Crystal	Symmetry	Case	Method	Remark	⁶⁷Zn principal hyperfine coupling constant (smallest in magnitude) [MHz]	Intermediate-magnitude principal value of the ⁶⁷Zn hyperfine tensor [MHz]	⁶⁷Zn HFC tensor eigenvalue of greatest magnitude [MHz]
monoclinic InGaZnO4	P2/m	Fe_Ga, Ga and Zn ordered in rows, charge +1, spin 2, about Cs symmetry, nucleus: Zn with 4 O at 1.97 to 2.00 Å, 3.33 Å from the atom with the most spin, mean of 2 alike	HSE06 hybrid DFT	the isotropic part lacks core polarization	1.10	1.28	2.06
wurtzite ZnO	P6_3mc	Cu_Zn-F_O, charge +1, spin 1/2, about Cs symmetry, nucleus: Zn with 4 O at 1.96 to 2.00 Å, 3.1 Å from the atom with the most spin, mean of 2 alike	HSE06 hybrid DFT	the isotropic part lacks core polarization	-1.47	-1.64	-2.18